Simulation summary

[r2SCAN+rVV10] otherwise clean 2×1-reconstructed Si₀.₇₅Ge₀.₂₅(001), reaction H* + H* → H2(g) (recombinative desorption) at the two atoms of one dimer (Si-H and Si-H), 2.41 nm² simulation cell (remark: this method missed its lab check on barriers; one random arrangement of the alloy): activation barrier = 2.46 eV, reverse barrier (from the adsorbed products) = 0.47 eV